Calculations on the transition state of the gas-phase ligand exchange Ir(CH2CHCH2)(CO)3 + SiH2Cl2 → IrCl(CO)3 + SiH2ClCH2CHCH2 (singlet path) with ωB97X-D3(BJ) yield a length of the breaking Ir–C bond of 2.30 angstrom, a Mayer bond order for the Ir-C bond being cleaved of 0.92, a length of the breaking Si–Cl bond of 2.38 angstrom, a Mayer bond order for the Si-Cl bond being cleaved of 0.67, a distance between the Ir and Cl atoms of the bond being made of 3.26 angstrom and a MBO(Ir···Cl) for the bond being formed of 0.17.
Calculations on a surface O atom (bonded to 2 Al; 3.7 Å below the adsorbate-free surface's top heavy atom) beside reacted HF (split into F (on Al) and H (on O)) on bare amorphous Al2O3 (coverage 0.90 per nm²) with r²SCAN+rVV10 (remark: one small patch, and a learned potential made the glass; other products may be lower) yield a shortest O-Al bond distance of 1.69 angstrom and a distance from O to its farthest bonded Al neighbor of 1.70 angstrom.
With scalar-relativistic r²SCAN, we obtain for the isolated neutral Al–Br diatomic system (positive sign corresponds to δ+ on Br, lowest electronic state obtained) a dipole moment function μ(R) at R = 0.5 Å of 2.72 D, a dipole moment function μ(R) at R = 0.6 Å of 2.17 D, a dipole moment function μ(R) at R = 0.7 Å of 2.67 D, a dipole moment function μ(R) at R = 0.8 Å of 2.98 D, a dipole moment function μ(R) at R = 0.9 Å of 3.03 D and a dipole moment function μ(R) at R = 1 Å of 2.96 D.
With RPBE//rev-vdW-DF2, we obtain for the reaction CHNH2* → CHNH* + H* on Si-terminated MnP-type RhSi(011) (axes b < a < c) (remark: not checked against measurements) a reaction energy with each species adsorbed separately of -0.03 eV.